Computed values

When In on Ge's site in GeAs (P-1) is calculated with r2SCAN, against HSE06's band edges, the ionisation energy of the In acceptor (EA − E_VBM) is 0.43 eV and the deepest defect transition level, from the nearer of the VBM and CBM is 0.43 eV.